First-principles data

Crystal, Symmetry, System, lab value, Theory, Band gap in RPBE [eV]
Zr3Si, "P4_2/n, no. 86", compare: mixture, "band gap 0 eV (Ti3P type, a metal, no gap)", RPBE, 0.00
FeCuAl, P4/nmm, compare: mixture, -, RPBE, 0.00
Ba2Co(PO4)2, "P2_1/c, no. 14", compare: mixture, -, RPBE, 1.02
Cu2GeTe3, "Imm2, no. 44", compare: mixture, -, RPBE, 0.00
LaRuGe, P4/nmm, compare: mixture, -, RPBE, 0.00
AuSi, Cmcm, compare: mixture, -, RPBE, 0.00
stannite Cu2HgGeTe4, "I-42m, no. 121", compare: mixture, -, RPBE, 0.00